Computed values

r2SCAN+U predicts that the (310) surface of Zn5Ni2O9 (I41/acd) (no spin) (remark: may be polar) has a surface energy of 1.26 J/m2.

DFT (r2SCAN) gives the (001) surface of SrCu2Ga8 (I4/mmm) a surface energy of 0.95 J/m2.

BSE on r2SCAN gives TaOI3 (P21/m) (element: O) a depth of the O K edge's first peak under the conduction band by the Bethe-Salpeter equation of 0.8 eV and a linear dichroism of the O K edge of 5.22 Mb.

DFT (r2SCAN) gives Mg4P6ON12 (I-43m) a volume of 11.5 Å³/atom.

hybrid DFT (HSE06) gives γ-Bi2MoO6 a computed least direct gap of 3.25 eV and a computed band gap with spin-orbit coupling of 3.20 eV. Measurements on Bi2MoO6 (Pca21) find a band gap of 2.7 eV (approximate value).

hybrid DFT (HSE06) predicts that Ba2Sn (P63/mmc) has a volume of 42.2 Å³/atom.

HSEsol predicts that In2PN (I-42d) has an energy of formation of -0.08 eV/atom.

AMSET without the carriers' screening of phonons (r2SCAN's bands fitted to HSE06's, with spin-orbit coupling) gives Ga3Te2Se (Cmcm) (temperature: 900, bands: hse06, carriers: electrons, doping: 19) a mobility of electrons at 900 K by AMSET of 60 cm²/(V s), a mobility of electrons at 900 K by AMSET along the second-best axis of 65 cm²/(V s), a share of polar phonons in the pure crystal's scattering of electrons at 900 K of 87 %, a rate at which polar phonons scatter electrons in the pure crystal at 900 K of 74.7 per ps, a mobility with 10¹⁹ electrons per cm³ at 900 K by AMSET of 48 cm²/(V s) and a conductivity with 10¹⁹ electrons per cm³ at 900 K by AMSET of 77 S/cm.

DFT (r2SCAN) gives Ru2ZrGe (Fm-3m) (temperature: 300) a lattice thermal conductivity along c at 300 K by the Boltzmann equation in r2SCAN of 18.56 W/(m K) and a rise in the lattice thermal conductivity in r2SCAN at 300 K with one isotope of each element of 24.8 %.

DFT-PBEsol predicts that HfTaW3Re (R3m) has a shear modulus of 91 GPa and a Young's modulus of 246 GPa.

DFT (r2SCAN) predicts that Sc2CoGa2Al10 (P4/mmm) (spin-orbit: if heavy) has a phonon-limited resistivity at 300 K along the best direction in r2SCAN, with any correction for spin-orbit coupling of 9.45 μΩ cm, a ratio of the highest to the lowest resistivity by direction in r2SCAN, with any correction for spin-orbit coupling of 4.55, a phonon-limited resistivity at 77 K by Ziman's formula in r2SCAN, with any correction for spin-orbit coupling of 1.40 μΩ cm, a rise of the phonon-limited resistivity with temperature at 300 K in r2SCAN, with any correction for spin-orbit coupling of 0.389 % per K, a Drude lifetime of the electrons at 300 K in r2SCAN, with any correction for spin-orbit coupling of 13.1 fs and a plasma energy in r2SCAN, with any correction for spin-orbit coupling of 5.41 eV.

DFT (r2SCAN) predicts that Fe3Al (I4/mmm) has an energy above competing phases of 31 meV/atom and a states at Fermi level of 0.45 per eV per atom.

strained cells' levels (r2SCAN, without spin-orbit coupling) predicts that Ga5Sb4P (I-4) (temperature: 900, bands: hse06, carriers: holes, doping: 19) has a holes' deformation potential of 2.3 eV.

r2SCAN+rVV10 gives LiIn4P3Te2 (I-4m2) a bulk modulus of 48 GPa.

r2SCAN, from the Fermi surface gives Y4SbTe3 (P-3m1) a mean plasma frequency of 2.90 eV.

r2SCAN+U gives SrCaVMoO6 (P21) a density of 5.19 g/cm³ and an energy above competing phases of 32 meV/atom.

DFT (r2SCAN) gives CaTiAu2Sn2 (I-42d) a shear modulus of 43 GPa and a Young's modulus of 110 GPa.

DFT (r2SCAN) predicts that AlTi4N5 (P3m1) has a shear modulus of 175 GPa and a Young's modulus of 433 GPa.

AMSET without the carriers' screening of phonons (r2SCAN's bands fitted to HSE06's, with spin-orbit coupling) predicts that Sr4PtBi2 (I-42d) (temperature: 900, bands: hse06, carriers: electrons, doping: 19) has a mobility of electrons at 900 K by AMSET of 5 cm²/(V s), a mobility of electrons at 900 K by AMSET along the second-best axis of 3 cm²/(V s), a share of polar phonons in the pure crystal's scattering of electrons at 900 K of 94 %, a rate at which polar phonons scatter electrons in the pure crystal at 900 K of 337.4 per ps, a mobility with 10¹⁹ electrons per cm³ at 900 K by AMSET of 5 cm²/(V s) and a conductivity with 10¹⁹ electrons per cm³ at 900 K by AMSET of 14 S/cm.

isotropic Eliashberg theory in PBEsol predicts that LaPdSi3 (I4mm) has a superconducting temperature by isotropic Eliashberg theory of 0.3 K. Experiment gives LaPdSi3 (I4mm) a superconducting temperature of 2.6 K (BaNiSn3 type).

DFT (r2SCAN) predicts that YGeTaO6 (P312) has an energy of formation of -2.92 eV/atom.

G0W0@PBEsol predicts that Fe4CoPd (P3m1) has a lifetime of electrons at 2 eV by G0W0 from PBEsol of 2.5 fs, an inelastic mean free path of electrons at 2 eV by G0W0 from PBEsol of 0.9 nm, an inelastic mean free path of electrons at 5 eV by G0W0 from PBEsol of 1.1 nm, a lifetime of holes at 2 eV by G0W0 from PBEsol of 3.9 fs, an inelastic mean free path of holes at 2 eV by G0W0 from PBEsol of 0.5 nm and a ratio of majority to minority electrons' paths at 2 eV by G0W0 from PBEsol of 31.5.

hybrid DFT (HSE06) predicts that Sr2Al2TiGeO6(BO3)2 (P-3) (temperature: 300) has a lattice thermal conductivity in its best direction at 300 K by the Boltzmann equation in HSE06 of 7.63 W/(m K), a mean lattice thermal conductivity with one isotope of each element at 300 K by the Boltzmann equation in HSE06 of 6.07 W/(m K), a share of the heat-carrying phonons' scattering that is by four-phonon collisions at 300 K by the Boltzmann equation in HSE06 of 8.0 %, a free path beyond which half of the heat is carried at 300 K by the Boltzmann equation in HSE06 of 16.9 nm, a lattice thermal conductivity along a at 300 K by the Boltzmann equation in HSE06 of 7.63 W/(m K) and a lattice thermal conductivity along b at 300 K by the Boltzmann equation in HSE06 of 7.63 W/(m K).

r2SCAN+rVV10 gives the (101) surface of Ca8GeSb (P4mm) a surface energy of 0.58 J/m2.